{"compound": "RhAsS", "space_group": "Pca21, no. 29", "method": "DFT-r2SCAN", "refractive index for light polarized along the a axis": 4.051, "n (E ∥ b)": 4.014, "refractive index nc (E ∥ c)": 4.059}
{"compound": "defect chalcopyrite Ga2ZnTe4", "method": "r2SCAN+rVV10 and r2SCAN", "C11 [GPa]": 56.3, "C12 [GPa]": 25.9, "C13 [GPa]": 28.6, "C33 [GPa]": 58.6, "C44 [GPa]": 31.5, "C66 [GPa]": 30.6}
{"compound": "MoMnSr2O6", "space_group": "P21/c, no. 14", "method": "r2SCAN+U", "√⟨u²⟩ per Cartesian component for Sr at 0 K [Å]": 0.043, "√⟨u²⟩ per Cartesian component for Mn at 0 K [Å]": 0.042, "√⟨u²⟩ per Cartesian component for Mo at 0 K [Å]": 0.032, "√⟨u²⟩ per Cartesian component for O at 0 K [Å]": 0.061}
{"compound": "AlGeO3", "space_group": "P-31m, no. 162", "method": "DFT-r2SCAN", "mean phonon frequency ⟨ω⟩ for Al atoms [cm⁻¹]": 434, "mean phonon frequency ⟨ω⟩ for Ge atoms [cm⁻¹]": 283, "mean phonon frequency ⟨ω⟩ for O atoms [cm⁻¹]": 520}
{"compound": "GdS2", "space_group": "P21/c, no. 14", "method": "DFT-r2SCAN", "F_vib(50 K) [meV per atom]": 35, "F_vib(100 K) [meV per atom]": 32, "F_vib(200 K) [meV per atom]": 15, "F_vib(298 K) [meV per atom]": -12, "F_vib(600 K) [meV per atom]": -139, "F_vib(1000 K) [meV per atom]": -365}
{"compound": "CdAg2GeTe2Se2", "space_group": "C2, no. 5", "method": "r2SCAN+rVV10 and r2SCAN", "remark": "signs depend on the cell's orientation", "e34 [C/m²]": -0.02, "e36 [C/m²]": -0.08}
{"compound": "Na3OCl", "space_group": "Pm-3m", "method": "DFT-r2SCAN", "dimensionless Fröhlich coupling strength for electrons": 4.19, "stabilisation energy of the electron polaron [meV]": 133, "polaron mass for electrons [m_0]": 1.0, "hole Fröhlich coupling constant": 13.0, "effective longitudinal optical phonon frequency [meV]": 30}
{"compound": "LiDyO2", "space_group": "Pnma", "system": "electrons", "method": "r2SCAN + SOC", "Seebeck coefficient α for a doping density of 1e+18/cm³ at 600 K [μV K⁻¹]": -656, "Seebeck coefficient α for a doping density of 1e+19/cm³ at 600 K [μV K⁻¹]": -458, "Seebeck coefficient α for a doping density of 1e+20/cm³ at 600 K [μV K⁻¹]": -266, "Seebeck coefficient α for a doping density of 1e+21/cm³ at 600 K [μV K⁻¹]": -106}
{"compound": "ZnAs", "space_group": "Pbca", "method": "DFT-r2SCAN", "effective longitudinal optical phonon frequency [meV]": 21}
{"compound": "Ba5Zn2(BO3)4F2", "space_group": "C2/c", "system": "holes", "method": "r2SCAN + SOC", "remark": "The holes are so heavy that they may hop rather than move in bands, which the calculation assumes", "Seebeck coefficient α for a doping density of 1e+18/cm³ at 600 K [μV K⁻¹]": 785, "Seebeck coefficient α for a doping density of 1e+19/cm³ at 600 K [μV K⁻¹]": 587, "Seebeck coefficient α for a doping density of 1e+20/cm³ at 600 K [μV K⁻¹]": 389, "Seebeck coefficient α for a doping density of 1e+21/cm³ at 600 K [μV K⁻¹]": 197}
{"compound": "Tl2CO3", "space_group": "C2/m", "system": "electrons", "method": "HSE06 + SOC", "Seebeck coefficient α for a doping density of 1e+18/cm³ at 900 K [μV K⁻¹]": -651, "Seebeck coefficient α for a doping density of 1e+19/cm³ at 900 K [μV K⁻¹]": -453, "Seebeck coefficient α for a doping density of 1e+20/cm³ at 900 K [μV K⁻¹]": -262, "Seebeck coefficient α for a doping density of 1e+21/cm³ at 900 K [μV K⁻¹]": -110}
{"compound": "Y2O2Se", "space_group": "P-3m1, no. 164", "method": "DFT-r2SCAN", "ion-clamped dielectric constant": 5.07, "vibrational part of the static dielectric constant": 8.40, "refractive index": 2.25, "double refraction": 0.001, "sub-gap reflectivity R": 0.148, "clamped-ion polarisability [Å³ per formula unit]": 11.9}
{"compound": "CaZn2", "space_group": "P63/mmc", "method": "DFT-r2SCAN", "average self-force constant of Ca [N/m]": 69, "average self-force constant of Zn [N/m]": 52}
{"compound": "Ir3Ge7", "space_group": "Im-3m, no. 229", "system": "p-type transport", "method": "HSE06 + SOC", "(PF/τ)_max (300 K) [×10¹⁰ W/(m K² s)]": 8.0, "(PF/τ)_max (600 K) [×10¹⁰ W/(m K² s)]": 17, "(PF/τ)_max (900 K) [×10¹⁰ W/(m K² s)]": 21}
{"compound": "AlZn2AsO6", "space_group": "C2/c, no. 15", "system": "at a temperature of 600 K", "method": "DFT-r2SCAN", "force from third-order IFCs as % of that from second-order IFCs at classical thermal displacements": 19, "four-phonon percentage of the total scattering rate of heat-carrying phonons": 9, "coherence contribution to lattice thermal conductivity in percent": 12}
{"compound": "AsOF", "space_group": "Cc, no. 9", "method": "r2SCAN+rVV10", "E_hull [meV per atom]": 0.0, "energy of cohesion [eV atom⁻¹]": 4.01, "volumetric mass density [g/cc]": 3.84}